DFT results

We ran r2SCAN-D4//ωB97X-D3(BJ) on the gas-phase reaction Si(CH3)3(N(CH3)2) + Si(OH)(OSiH3)3 → Si(CH3)3(OSi(OSiH3)3) + HN(CH3)2 (second reactant: a molecular model of a lone silanol; surface modeled: silica) (remark: not checked against measurements) and found that its ΔH of reaction at 298 K is -78.0 kJ/mol.
When an isolated slab with 2 metal-atom layers built from bulk P42/nmc Hf₀.₅Zr₀.₅O₂ in the (101) orientation (indexed with a = 3.6 Å, b = 3.6 Å, c = 5.2 Å, alternating Hf/Zr layers, coverage of 4 H₂O per 45 Å² surface cell on each side) is calculated with HSE06 on r2SCAN+rVV10 geometries (remark: not checked against measurements; sensitive to the arrangement of H), the magnitude of the vacuum-level step across the film is 0.03 eV and the ionization energy shift with respect to the bare film (referenced to the bulk band edge, average of both faces) is -1.68 eV.
When initially bare Ru(0001), after adsorbing 15.9 H per nm² (0.76 nm² cell) is calculated with r2SCAN+rVV10, the initial mean Bader charge of surface Ru later bonded to 3 added H is -0.06 e, the mean Bader charge of surface Ru bonded to 3 added H, after modification is 0.22 e, the dbb(Ru–Ru), mean over intact back bonds, before modification, surface Ru bonded to 3 added H is 2.656 angstrom and the average length of the unbroken Ru–Ru back bonds after surface modification, for surface Ru atoms with 3 added H attached is 2.670 angstrom.
We ran r2SCAN+rVV10 on one K atom on free-standing monolayer 1T-HfS2 with one S vacancy in the upper face (where it lands from below) (remark: this method missed its lab check) and found that its z coordinate relative to the sheet's mid-plane is -3.66 angstrom.
We ran LAK on r2SCAN geometries on a Ga atom (bonded to 4 O; 3.27 Å from the defect) at an O vacancy (charge +2; the missing O was bonded to 1 In, 1 Ga and 1 Zn; nearest metals Zn at 1.7 Å, In at 2.3 Å, Ga at 2.3 Å, Ga at 3.3 Å and Zn at 3.5 Å) in amorphous InGaZnO₄ with a low mass density of 4.75 g cm⁻³ (remark: such values missed their lab check; a learned potential made the glass) and found that its nuclear quadrupole coupling constant C_Q of ⁷¹Ga is 21.3 MHz.
We ran B2GP-PLYP-D3(BJ)//ωB97X-D3(BJ) on gaseous W(OMe)2 (name: dimethoxotungsten) (remark: not checked against measurements; a ground state's spin is unsure; the ion is at best metastable) and found that its adiabatic electron affinity is -0.11 eV.
We ran DFT-r2SCAN on an O atom (bonded to 2 In and 2 Ga; 3.32 Å from the defect) at an O vacancy holding two H (charge 0; as two H on metals; the missing O was bonded to 3 In and 1 Ga; nearest metals Ga at 1.9 Å, In at 2.2 Å, In at 2.3 Å, In at 2.5 Å and In at 3.4 Å) in amorphous indium gallium oxide with an atomic In:Ga ratio of 2:1 (remark: not checked against measurements; a learned potential made the glass; with the core hole its sign may differ) and found that its initial-state ΔBE(O 1s) vs. the O mean in the defect-free film is 0.51 eV and its defect-induced initial-state shift in the O 1s binding energy of the same atom is 0.02 eV.
We ran LAK on r2SCAN geometries on a Zn atom (neighbours O at 1.93, 1.96, 2.00 and 2.01 Å; nearest metal Zn at 2.79 Å; 2.26 Å from the defect) at an O vacancy (charge +2; the missing O was bonded to 1 In and 3 Zn; nearest metals Zn at 2.3 Å, Zn at 2.3 Å, Zn at 2.5 Å, In at 2.5 Å and Zn at 3.0 Å) in amorphous indium zinc oxide with an atomic In:Zn ratio of 1:1 (remark: such values missed their lab check; a learned potential made the glass) and found that its nuclear quadrupole coupling constant C_Q of ⁶⁷Zn is 35.2 MHz and its electric-field-gradient (EFG) asymmetry η is 0.23.
We ran DFT-HSE06 on Crᵢ in diamond cubic silicon (charge +1, spin 5/2, about Td symmetry, nucleus: Si with 4 Si at 2.36 Å, 6.09 Å from the atom with the most spin, mean of 24 alike) (remark: the isotropic part lacks core polarization) and found that its ²⁹Si A-tensor principal component of least magnitude is -0.39 MHz, its ²⁹Si hyperfine parameter A2 (principal values ordered by magnitude) is -0.47 MHz and its ²⁹Si A-tensor eigenvalue of greatest magnitude is -0.78 MHz.
When TiI₄(ads) on Si₀.₅Ge₀.₅(100)-(2×1)-H, with two H per dimer, one on each atom (non-dissociative adsorption, θ = 0.82 nm⁻²) is calculated with HSE06-D3//r2SCAN+rVV10 (remark: not checked against measurements; one random arrangement of the alloy), the E_slab+ads − E_slab − E_ads,free is -0.84 eV.
We ran B2GP-PLYP-D3(BJ)//ωB97X-D3(BJ) on the electron-attachment-induced cleavage of vapor-phase InClI₂ into neutral InI₂ and the atomic chlorine anion (remark: not checked against measurements) and found that its minimum energy thermochemically required for the reaction at 0 K is 0.02 eV.
We ran ωB97M-V/SMD//B3LYP-D4 on the 1st TS of Ga-O scission in Ga₂O₃ wet etching (etchant HCl, water solvent, cluster model GaF₂(H₂O)-OGa(OH)₂(H₂O)) (3 further explicit waters, etchant at 1 mol/L, its parts already together, a path on which the metal first binds the new group; at this point: Ga-Cl forms) and found that its Ga-O WBO (bond to leaving group) is 0.48, its central Ga atomic charge (IAO) is 1.38 e, its IAO-derived partial atomic charge on the O being displaced is -0.81 e and its WBI(Ga–Cl, forming) is 0.26.
We ran HSE06 on r2SCAN geometries on an O atom (bonded to 3 In and 1 Zn; 2.69 Å from the defect) at interstitial H (charge -1; as a hydroxyl; nearest metals Ga at 2.3 Å, In at 2.5 Å, Ga at 2.6 Å, In at 2.8 Å and Ga at 2.9 Å) in a-InGaZnO (In:Ga:Zn = 1:2:1) (remark: such values missed their lab check; a learned potential made the glass; it may ionize in a larger cell; metals trap two of the electrons, and in HSE06 such forms are almost never as stable as charge +1; includes a lasting rearrangement of the glass) and found that its ¹⁷O quadrupolar coupling constant C_Q is 2.69 MHz.
When the reaction N-H* + MoO2Cl2 → N-MoO2Cl* + HCl at a full inhibitor layer of benzoic acid (bound by PhCOOH + NH2* → C7H5O2* + NH3; 4.3 per nm²), less one molecule per cell, on NH₂/NH-terminated amorphous Si₃N₄ (4.3 NH₂/nm², 4.3 NH/nm²) (1.16 nm² supercell) is calculated with optB88-vdW//r2SCAN+rVV10 (remark: not checked against measurements; an unconfirmed saddle; its edge-sharing tetrahedra may be unusually reactive; one patch of a glass that a learned potential made; the slab has a lower form), the apparent barrier (transition state vs. separated reactants) is 0.46 eV and the barrier height measured from the adsorbed state is 1.23 eV.
When the gas-phase reaction GeCl3(StBu) → GeCl3(SH) + Me2C=CH2 is calculated with ωB97M-V//PBE0-D3(BJ) (remark: not checked against measurements), the enthalpy change of the reaction at 298 K is 81.9 kJ/mol, the G(products) − G(reactants) at 298 K and 1 bar is 25 kJ/mol, the G(products) − G(reactants) at 500 K and 1 bar is -15 kJ/mol and the G(products) − G(reactants) at 700 K and 1 bar is -55 kJ/mol.
When the reaction AlH(acac)* → Al(acac)* + H* on Mo(110) (acac: acetylacetonate) is calculated with optB88-vdW//rev-vdW-DF2 (remark: this method puts whole depositions too far uphill), the reaction energy with each species adsorbed separately is -0.24 eV.
We ran transition-state theory on HSE06-D3(BJ)//r2SCAN+rVV10 with a ωB97M-V cluster correction on the etch step (*O)Si(OH)3 + H3PO4(g) → *OH + Si(OH)3(OPO(OH)2)(g) (H3PO4 breaking the last Si-O back bond; once the site has reacted with 1 H2O) on hydroxylated α-quartz SiO₂(0001) (9.7 geminal silanols/nm²) (1.44 nm² surface cell) (remark: r2SCAN+rVV10 missed its lab check on barriers; a barrierless path may exist; a higher saddle may lie on the way; the products lie above the transition state) and found that its decadic logarithm of the barrier-crossing frequency per vacant site in s⁻¹ from the gas at 1 Torr and 250 °C is -6.1, its decadic logarithm of the barrier-crossing frequency per vacant site in s⁻¹ from the gas at 1 Torr and 600 °C is -4.6, its base-10 logarithm of the first-order rate constant in s⁻¹ for reaction of the adsorbed reactant at 25 °C is -14.4, its base-10 logarithm of the first-order rate constant in s⁻¹ for reaction of the adsorbed reactant at 250 °C is -3.7 and its base-10 logarithm of the first-order rate constant in s⁻¹ for reaction of the adsorbed reactant at 600 °C is 2.0.
When 4L MoSe₂ (AbA/BcB/CbC/AcA) (stacking listed bottom to top, anions in uppercase) is calculated with rev-vdW-DF2 with spin-orbit coupling (remark: not checked against measurements), the valence band maximum at the Γ point with respect to the top-surface vacuum level is -5.181 eV, the projected weight of the highest-energy valence band state on layer 1 from the bottom is 9 %, the projected weight of the highest-energy valence band state on layer 2 from the bottom is 41 %, the projected weight of the highest-energy valence band state on layer 3 from the bottom is 41 %, the projected weight of the highest-energy valence band state on layer 4 from the bottom is 9 % and the CB edge position (0.56 of the way from the zone centre to K) vs. top vacuum level is -4.255 eV.
We ran DFT-r2SCAN on V_O near the a-Al₂O₃/bixbyite-In₂O₃(001) interface (0.1 Å into the bixbyite In2O3 from interface 2, total charge +1, reaction: H in the O vacancy → the vacancy + H on a nearby anion) (remark: one path at one site in one model; may include a change elsewhere in the stack; not checked against measurements) and found that its forward reaction barrier is 1.48 eV, its reverse barrier is 1.91 eV and its energy of the final state relative to the initial state is -0.43 eV.
We ran DFT-r2SCAN on an In atom (bonded to 5 O; to 6 O without the defect; 2.39 Å from the defect) at an O vacancy holding one H (charge +1; as H on metal; the missing O was bonded to 3 In and 1 Zn; nearest metals Zn at 1.8 Å, In at 2.2 Å, In at 2.4 Å, In at 2.6 Å and In at 3.2 Å) in a-InGaZnO (In:Ga:Zn = 2:1:2) (remark: not checked against measurements; a learned potential made the glass; without the cell's charged background, about 0.2 eV higher per unit of positive charge; with the core hole its sign may differ) and found that its initial-state ΔBE(In 1s) vs. the In mean in the defect-free film is -0.13 eV and its defect-induced initial-state shift in the In 1s binding energy of the same atom is 0.32 eV.
We ran ωB97X-D3(BJ) on gaseous GeClI⁻ (doublet, anion of: chloroiodogermylene) and found that its vibrational zero-point energy is 0.037 eV.
When the elementary step NH₃* → NH₂* + H* on Cl-covered Rh(111) with 7.0 preadsorbed Cl atoms per nm² (surface cell area 1.01 nm²) is calculated with harmonic transition-state theory on optB88-vdW//rev-vdW-DF2 (remark: the same calculation in rev-vdW-DF2 missed its lab check on clean surfaces' barriers), the log10 of the forward rate constant in s⁻¹ at 200 °C is -6.2, the log10 of the forward rate constant in s⁻¹ at 300 °C is -2.9, the log10 of the forward rate constant in s⁻¹ at 400 °C is -0.5, the log10 of the backward rate constant in site⁻¹ s⁻¹ at 300 °C and unit coverages is 5.7 and the common logarithm of the reaction probability per surface collision from the gas phase at 300 °C, layer blocking not included is -9.8.
We ran DFT-PBEsol on antimony cluster (n = 4) on a monolayer WSe₂ support (lowest-energy geometry found, no chemical reaction with the support) (remark: the same calculation in r2SCAN+rVV10 missed its lab check) and found that its Eb = [n E_adatom/slab − E_cluster/slab − (n − 1) E_slab]/n is 2.45 eV, its E_detach (one atom to an isolated adatom) is 3.99 eV, its Eb = (E_slab + n E_atom − E_cluster/slab)/n is 2.69 eV and its ΔE of fission into supported clusters of size 2 and 2 is 3.40 eV.
When L1₁-ordered PtCu (r2SCAN-relaxed structure) is calculated with HSE06 + Boltzmann transport with a constant mean free path (remark: the same calculation in r2SCAN missed its lab check; the mean Hall coefficient's sign depends on the scattering that is assumed; so anisotropic that a polycrystal's value can lie far from the mean), the ordinary RH (B ∥ a, B → 0, 295 K) is -0.497 ×10⁻¹⁰ m³/C, the ordinary Hall coefficient R0 in the low-field limit (T = 295 K, H ∥ c, negative for electrons) is 0.695 ×10⁻¹⁰ m³/C and the directionally averaged low-field Hall coefficient R0 at T = 295 K is -0.100 ×10⁻¹⁰ m³/C.